First-principles data

r²SCAN + one-dimensional multiphonon theory with HSE06 coupling gives Pt substituting for Ga (Pt<sub>Ga</sub>) in indium gallium zinc oxide (InGaZnO<sub>4</sub>) (P2/m) (ordered-cation model, N↑ − N↓ equivalent to 1 μB at q = +2 and 0 μB at q = +1) (remark: one charge would lose its carrier to a band; such values missed their lab check badly, and real capture can be far faster) a direct multiphonon capture cross-section at 300 K (hole capture at charge +1) of 8.8e-24 cm².
DD-r²SCAN + one-dimensional multiphonon theory with HSE06 coupling predicts that Sr on Hf's site in monoclinic HfO2 (P21/c) (net spin 2 μB at charge +2 and 1 μB at charge +1, in a metastable form at charge +1) (remark: the host also self-traps holes; from an extrapolated curve; such values missed their lab check badly, and real capture can be far faster) has a direct multiphonon capture cross-section at 300 K (hole capture at charge +1) of 3e-17 cm².
r²SCAN + one-dimensional multiphonon theory with HSE06 coupling gives Sc on Ga's site next to a vacancy of Ga in wurtzite GaN (P63mc) (net spin 3 μB at charge 0 and 2 μB at charge -1) (remark: the spin is unsure; from an extrapolated curve; other routes probably dominate; such values missed their lab check badly, and real capture can be far faster) a direct multiphonon capture cross-section at 300 K (hole capture at charge -1) of 1.3e-15 cm².
r²SCAN + one-dimensional multiphonon theory with HSE06 coupling predicts that Ir in an interstitial position (Ir<sub>i</sub>) in 4H-SiC (total magnetic moment 1 μB for q = +2 and 0 μB for q = +1, metastable configuration at q = +2) (remark: one charge is never the lowest (negative U); such values missed their lab check badly, and real capture can be far faster) has a direct multiphonon capture cross-section at 300 K (hole capture at charge +1) of 7.5e-19 cm².
HISS + one-dimensional multiphonon theory with HSE06 coupling predicts that Sc substituting for Si (Sc<sub>Si</sub>) in quartz (SiO<sub>2</sub>) (P3<sub>2</sub>21) (N↑ − N↓ equivalent to 1 μB at q = 0 and 0 μB at q = -1) (remark: the carrier changes its orbital on the way; from an extrapolated curve; other routes probably dominate; near or past the s-wave limit, so it only shows fast capture; such values missed their lab check badly, and real capture can be far faster) has a direct multiphonon capture cross-section at 300 K (hole capture at charge -1) of 6.3e-13 cm².
DD-r²SCAN + one-dimensional multiphonon theory with HSE06 coupling predicts that substitutional Sb next to N in an interstitial position (Sb<sub>Si</sub>–N<sub>i</sub>) in c-Si (N↑ − N↓ equivalent to 0 μB at q = +2 and 1 μB at q = +1) (remark: such values missed their lab check badly, and real capture can be far faster) has a direct multiphonon capture cross-section at 300 K (hole capture at charge +1) of 1e-16 cm².
HSE06 + one-dimensional multiphonon theory predicts that B on Si's site next to interstitial H in β-Si3N4 (P63/m) (net spin 1 μB at charge -1 and 0 μB at charge -2, in a metastable form at charge -2) (remark: one charge is never the lowest (negative U); it has rearranged away from the named sites; the pair isn't bound at some charges; one vibration describes it poorly; from an extrapolated curve; other routes probably dominate; depends on where the coupling is taken; such values missed their lab check badly, and real capture can be far faster) has a direct multiphonon capture cross-section at 300 K (hole capture at charge -2) of 1.9e-15 cm², a direct multiphonon capture cross-section at 150 K (hole capture at charge -2) of 3.5e-15 cm², a direct multiphonon capture cross-section at 450 K (hole capture at charge -2) of 1.6e-15 cm², a direct multiphonon capture coefficient at 300 K (hole capture at charge -2) of 2.2e-08 cm³/s and an activation energy of the capture cross-section near 300 K (hole capture at charge -2) of -0.02 eV.
HISS + one-dimensional multiphonon theory with HSE06 coupling gives Li substituting for In (Li<sub>In</sub>) in bixbyite In<sub>2</sub>O<sub>3</sub> (Ia-3) (6-fold O-coordinated In site, mean distance 2.19 Å, total magnetic moment 1 μB for q = +1 and 0 μB for q = 0) (remark: the same atoms are lower as another defect; the carrier changes its orbital on the way; other routes probably dominate; depends on where the coupling is taken; such values missed their lab check badly, and real capture can be far faster) a direct multiphonon capture cross-section at 300 K (electron capture at charge +1) of 6.7e-18 cm².
r²SCAN + one-dimensional multiphonon theory with HSE06 coupling predicts that Hg substituting for Al (Hg<sub>Al</sub>) in w-AlN (N↑ − N↓ equivalent to 2 μB at q = +1 and 1 μB at q = 0) (remark: other routes probably dominate; such values missed their lab check badly, and real capture can be far faster) has a direct multiphonon capture cross-section at 300 K (hole capture at charge 0) of 1.2e-17 cm².
HISS + one-dimensional multiphonon theory with HSE06 coupling gives Ge substituting for Zr (Ge<sub>Zr</sub>) in monoclinic ZrO<sub>2</sub> (P2<sub>1</sub>/c) (N↑ − N↓ equivalent to 1 μB at q = -1 and 0 μB at q = -2) (remark: one charge is never the lowest (negative U); such values missed their lab check badly, and real capture can be far faster) a direct multiphonon capture cross-section at 300 K (electron capture at charge -1) of 2.3e-17 cm².
r²SCAN + one-dimensional multiphonon theory with HSE06 coupling predicts that Ag substituting for Ga (Ag<sub>Ga</sub>) in β-Ga<sub>2</sub>O<sub>3</sub> (6-fold O-coordinated Ga site, mean distance 2.00 Å, total magnetic moment 1 μB for q = +1 and 2 μB for q = 0) (remark: other routes probably dominate; depends on where the coupling is taken; such values missed their lab check badly, and real capture can be far faster) has a direct multiphonon capture cross-section at 300 K (electron capture at charge +1) of 9.5e-21 cm².
DD-r²SCAN + one-dimensional multiphonon theory with HSE06 coupling predicts that B in an interstitial position (B<sub>i</sub>) in zincblende SiGe (ordered alloy, total magnetic moment 1 μB for q = 0 and 0 μB for q = -1, metastable configuration for q = -1) (remark: one charge is never the lowest (negative U); a lower electronic state was found; such values missed their lab check badly, and real capture can be far faster) has a direct multiphonon capture cross-section at 300 K (electron capture at charge 0) of 1.8e-14 cm².
r²SCAN + one-dimensional multiphonon theory with HSE06 coupling predicts that a vacant O site (Va<sub>O</sub>) in α-Al<sub>2</sub>O<sub>3</sub> (N↑ − N↓ equivalent to 1 μB at q = -1 and 0 μB at q = -2) (remark: one charge is never the lowest (negative U); one charge would lose its carrier to a band; such values missed their lab check badly, and real capture can be far faster) has a direct multiphonon capture cross-section at 300 K (electron capture at charge -1) of 3.3e-24 cm².